{"formula": "vapor-phase ligand metathesis of PtF6 with SiH(CH3)3 giving PtHF5 and SiF(CH3)3", "xc": "ωB97M-V//ωB97X-D3(BJ)", "remark": "not checked against measurements; a species has a lower, rearranged form; strong spin-orbit coupling is left out", "enthalpy change of the reaction at 298 K [kJ mol⁻¹]": -266.2, "Gibbs free energy change for the reaction at 100 °C and 1 bar [kJ mol⁻¹]": -281.5, "Gibbs free energy change for the reaction at 200 °C and 1 bar [kJ mol⁻¹]": -285.4, "Gibbs free energy change for the reaction at 300 °C and 1 bar [kJ mol⁻¹]": -289.4, "Gibbs free energy change for the reaction at 400 °C and 1 bar [kJ mol⁻¹]": -293.3}
{"formula": "gas-phase formation of Ti(CH3CH2O)I3 and HI from TiI4 and CH3CH2OH by protonolysis", "xc": "PBE0-D3(BJ)//ωB97X-D3(BJ)", "remark": "the same calculation in ωB97M-V missed its lab check on activation energies", "singlet TS enthalpy relative to isolated reactants (T = 298 K) [kJ mol⁻¹]": 10.0}
{"formula": "baddeleyite-type hafnium dioxide", "case": "Sc–Ti complex (Sc_{Hf}–Ti_{Hf}), charge 0, spin 1/2, about C1 symmetry, nucleus: Hf with 7 O at 2.05 to 2.23 Å, 2.23 Å from the atom with the most spin", "xc": "r2SCAN on HSE06 geometries", "remark": "a lower, rearranged state exists", "local spin population from Voronoi analysis [electrons]": -0.012}
{"formula": "gaseous MoO2(NH2)(iPr-amd)", "case": "name: amido(N,N'-diisopropylacetamidinato)dioxomolybdenum", "xc": "G0W0@ωB97X-D3(BJ)//ωB97X-D3(BJ)", "remark": "not checked against measurements", "BE of occupied level 25 (levels counted from the highest, degeneracies grouped) [eV]": 17.8, "BE of occupied level 26 (levels counted from the highest, degeneracies grouped) [eV]": 19.0, "BE of occupied level 27 (levels counted from the highest, degeneracies grouped) [eV]": 20.4, "BE of occupied level 28 (levels counted from the highest, degeneracies grouped) [eV]": 22.4, "BE of occupied level 29 (levels counted from the highest, degeneracies grouped) [eV]": 23.8, "BE of occupied level 30 (levels counted from the highest, degeneracies grouped) [eV]": 23.9}
{"formula": "amorphous In-Ga-Zn oxide (In:Ga:Zn = 3:1:1)", "case": "O atom (bonded to 2 In, 1 Ga and 1 Zn at 1.80 to 2.23 Å), defect-free, quenched sample 7", "xc": "r2SCAN with semicore states", "remark": "such values missed their lab check; a learned potential made the glass", "nuclear quadrupole coupling constant C_Q of ¹⁷O [MHz]": -3.52}
{"formula": "amorphous oxide with a metal composition of In:Ga:Zn = 5:1:3", "case": "O atom (bonded to 2 In and 2 Zn; 3.25 Å from the defect) at an O vacancy holding one H (charge +1; as H on metal; the missing O was bonded to 1 In, 1 Ga and 1 Zn; nearest metals Ga at 1.7 Å, Zn at 1.8 Å, In at 2.3 Å, Zn at 3.4 Å and In at 3.5 Å)", "xc": "r2SCAN", "remark": "not checked against measurements; a learned potential made the glass; without the cell's charged background, about 0.2 eV higher per unit of positive charge; with the core hole its sign may differ", "initial-state O 1s binding energy relative to the average for oxygen in the defect-free film [eV]": 0.41, "initial-state contribution to the O 1s binding energy shift, referenced to the same atom with no defect present [eV]": 0.13}
{"formula": "hydrogen interstitial defect in amorphous In-Ga-Zn oxide of metal composition In:Ga:Zn = 1:3:6", "case": "154-atom model no. 3", "xc": "HSE06 + transition-state theory with r2SCAN prefactors", "remark": "a learned potential made the glass; the activation energy is too high, to judge by measurements", "log10 of the diffusion prefactor in cm²/s (charge +1, 100 to 400 °C)": -1.8}
{"formula": "5-layer stack of InSe in AbbA BccB CaaC BccB AbbA stacking", "case": "bottom-up stacking notation, uppercase anions", "xc": "rev-vdW-DF2", "remark": "not checked against measurements; sensitive to the choice of valence shells", "out-of-plane distance between the interfacial atomic planes of layers 1 and 2 from the bottom [Å]": 3.013, "out-of-plane distance between the interfacial atomic planes of layers 2 and 3 from the bottom [Å]": 3.008, "out-of-plane distance between the interfacial atomic planes of layers 3 and 4 from the bottom [Å]": 3.008, "out-of-plane distance between the interfacial atomic planes of layers 4 and 5 from the bottom [Å]": 3.013}
{"formula": "gas-phase reaction of Hf(N(CH3)2)4 with CH3OH to form Hf(N(CH3)2)3(CH3O) and HN(CH3)2", "xc": "PW6B95-D3(BJ)//ωB97X-D3(BJ)", "remark": "the same calculation in ωB97M-V missed its lab check on activation energies", "singlet TS enthalpy relative to isolated reactants (T = 298 K) [kJ mol⁻¹]": -36.8}
{"formula": "MgZn3Se4", "sg": "P-43m", "case": "vanadium (V, which isn't a vacancy) on Mg's site, an ordered alloy", "xc": "DD-RSH-CAM", "remark": "this method missed its lab check", "maximum stable charge state [e]": 1, "lowest stable charge state [e]": 0.00}
{"formula": "amorphous oxide with a metal composition of In:Ga:Zn = 1:1:2", "case": "O atom (bonded to 2 Ga and 1 Zn; to 1 In, 1 Ga and 2 Zn without the defect; 1.93 Å from the defect) at an O vacancy (charge +2; the missing O was bonded to 1 In and 2 Ga; nearest metals Ga at 1.8 Å, In at 2.4 Å, Ga at 2.7 Å, Ga at 3.2 Å and In at 3.6 Å)", "xc": "r2SCAN", "remark": "not checked against measurements; a learned potential made the glass; without the cell's charged background, about 0.2 eV higher per unit of positive charge; with the core hole its sign may differ", "initial-state O 1s binding energy relative to the average for oxygen in the defect-free film [eV]": 0.90, "initial-state contribution to the O 1s binding energy shift, referenced to the same atom with no defect present [eV]": 0.46}
{"formula": "acid dissociation [Sn(C3H2O4)(OH)2(H2O)2] ⇌ [Sn(C3H2O4)(OH)3(H2O)]⁻ + H⁺ in water", "case": "ligand, in any protonation state: malonate", "xc": "PBE0-D3(BJ)/SMD//B3LYP-D4 with no outer waters and a literature proton hydration energy", "remark": "the same calculation in ωB97M-V/SMD missed its lab check; the method's mean absolute error on like measurements is 4.1 log units", "negative base-10 logarithm of the acid dissociation constant at 25 °C": 1.3}
{"formula": "MFM capacitor at 0 V (ferroelectric: Pca21 Hf0.5Zr0.5O2 (001), both electrodes: Si-terminated CoSi2 (001))", "case": "8 cation planes thick, ordered alloy, fluorite-type CoSi2 strained to fit the film, abrupt single-domain model, polarization counted from cubic fluorite, with 1/2 O removed and 1/2 N added for each outermost cation at its top interface, polarized away from the top interface", "xc": "r2SCAN+rVV10", "remark": "the same calculation in HSE06 missed its lab check; the electrode is strained by up to 5.1%", "Schottky barrier for electrons Φ_Bn (P away from the contact) [eV]": 1.52, "Schottky barrier for electrons Φ_Bn (P toward the contact) [eV]": 1.53, "depth of the valence-band maximum below the electrode Fermi level (P away from the interface) [eV]": 3.06, "hole Schottky barrier height with polarization pointing toward the interface [eV]": 3.05}
{"formula": "tetragonal ZrO2:Ba,Mo (P42/nmc, 3.12% Ba and 3.12% Mo relative to all cations)", "case": "fully relaxed, single Zr30BaMoO64 SQS", "xc": "HSE06", "remark": "not checked against measurements", "shortest lattice parameter of the pseudocubic cell [Å]": 5.103, "b_pc (a_pc ≤ b_pc ≤ c_pc) [Å]": 5.112, "longest pseudocubic lattice parameter [Å]": 5.254}
{"formula": "amorphous gallium-zinc oxide (2:1 Ga:Zn)", "case": "O atom (bonded to 2 Ga and 1 Zn; 3.59 Å from the defect) at interstitial H (charge -1; as a hydroxyl; nearest metals Ga at 2.4 Å, Ga at 2.6 Å, Ga at 2.8 Å, Ga at 2.9 Å and Ga at 3.1 Å)", "xc": "LAK on r2SCAN geometries", "remark": "such values missed their lab check; a learned potential made the glass; metals trap two of the electrons", "nuclear quadrupole coupling constant C_Q of ¹⁷O [MHz]": 5.30}
{"formula": "amorphous In-Ga-Zn oxide (In:Ga:Zn = 1:3:2)", "case": "O atom (neighbours Ga at 1.84 Å (which has 4 O), Zn at 1.90 Å (4 O), Zn at 1.91 Å (4 O); 3.25 Å from the defect) at an O vacancy (charge 0; the missing O was bonded to 2 In and 1 Ga; nearest metals In at 1.3 Å, In at 1.8 Å, Ga at 2.9 Å, Zn at 3.3 Å and Zn at 3.5 Å)", "xc": "r2SCAN", "remark": "such values missed their lab check; a learned potential made the glass", "nuclear quadrupole coupling constant C_Q of ¹⁷O [MHz]": 3.74, "EFG tensor asymmetry": 0.60}
{"formula": "rhombohedral LaAlO3", "sg": "R-3c", "case": "F on O's site next to interstitial H, charge 0, C1 symmetry, local vibrational mode: the 2nd highest of 3", "xc": "r2SCAN", "harmonic wavenumber ν̃ [1/cm]": 1391, "vibrational wavenumber in the harmonic approximation using a cell with 80 sites and a single k point [1/cm]": 1412, "harmonic wavenumber with deuterium substituted for the hydrogen atom of the defect [1/cm]": 1001}
{"formula": "amorphous oxide with a metal composition of In:Ga:Zn = 10:1:1", "case": "O atom (bonded to 2 In and 1 Ga; 2.80 Å from the defect) at an O vacancy holding one H (charge +1; as H on metal; the missing O was bonded to 2 In and 1 Ga; nearest metals Ga at 2.0 Å, In at 2.3 Å, In at 2.7 Å, Zn at 3.7 Å and Ga at 3.8 Å)", "xc": "HSE06 on r2SCAN geometries", "remark": "such values missed their lab check; a learned potential made the glass", "nuclear quadrupole coupling constant C_Q of ¹⁷O [MHz]": -4.90}
{"formula": "SiO2 (amorphous, OH coverage 4.1 nm⁻²)", "case": "reaction O-H* + O-InCl2* → (O)2InCl* + HCl (later ligand exchange; following O-H* + InCl3 → O-InCl2* + HCl; the grafted In is bonded to one O and one OH of the surface), 1.45 nm² supercell", "xc": "HSE06-D3(BJ)//r2SCAN+rVV10", "remark": "one patch of a glass that a learned potential made", "theoretical E_gap (thin slab, incl. surface states, before reaction) [eV]": 6.11, "slab HOMO energy vs. vacuum before reaction [eV]": -8.98, "position of the initial slab's lowest empty electronic state relative to E_vac [eV]": -2.87}
{"formula": "V_O near the a-La2O3/a-HfO2 interface", "case": "2.3 Å into the amorphous La2O3 from interface 1, total charge +1, reaction: H in the O vacancy → the vacancy + H on a nearby anion", "xc": "HSE06 + transition-state theory with a kT/h prefactor", "remark": "one path at one site in one model; may include a change elsewhere in the stack; not checked against measurements", "log10 of the ZPE-corrected forward rate constant in s⁻¹ at 125 °C": -12.2, "log10 of the ZPE-corrected forward rate constant in s⁻¹ at 400 °C": -1.7}
{"formula": "the reaction SiH3F* → SiH3* + F* on Co/Si-terminated CoSi2(110)", "xc": "optB88-vdW//rev-vdW-DF2", "remark": "the same calculation in rev-vdW-DF2 missed its lab check; it probably has a faster way to split; only an estimate, as no saddle converged; a reactant or product has no intact minimum", "apparent activation barrier, referenced to the gas-phase reactant [eV]": -0.27}
{"formula": "amorphous oxide with a metal composition of In:Ga:Zn = 3:2:1", "case": "Zn atom (neighbours O at 1.95, 1.98, 2.16 and 2.28 Å; H at 1.77 Å; nearest metal In at 3.10 Å; 1.77 Å from the defect) at interstitial H (charge -1; as H on metal; nearest metals Zn at 1.8 Å, In at 1.8 Å, In at 2.7 Å, Zn at 3.3 Å and Zn at 3.3 Å)", "xc": "LAK ΔSCF on r2SCAN geometries", "remark": "not checked against measurements; a learned potential made the glass; usually not the lowest form at this charge; without the cell's charged background, about 0.2 eV higher per unit of positive charge", "Zn 2p binding energy relative to the average for zinc in the defect-free film [eV]": -0.24}
{"formula": "HfO2/SiO2/Si(001)", "case": "O atom (bonded to 2 Si at 1.60 to 1.75 Å with an angle of 160°; 3.3 Å from the defect's centre; 0.1 Å into the Si from the Si/SiO2 interface at the channel's upper face) at interstitial H (charge -1; 0.9 Å into the Si from the Si/SiO2 interface at the channel's upper face) in a stack", "xc": "r2SCAN ΔSCF on HSE06 geometries", "remark": "atoms' shifts narrowly missed their lab check; one small model of the interface", "O 1s CLS vs. the same atom with the defect absent [eV]": -1.40}
{"formula": "argutite (germanium oxide)", "case": "Ga–vacancy complex (Ga_{Ge}–v_{O}), charge 0, spin 1/2, about Cs symmetry, nucleus: Ga with 5 O at 1.86 to 1.95 Å, part of the defect, 2.95 Å from the atom with the most spin", "xc": "r2SCAN on HSE06 geometries", "remark": "this charge is never the stable one", "C_Q(⁶⁹Ga) [MHz]": 24.4, "local spin population from Voronoi analysis [electrons]": 0.075}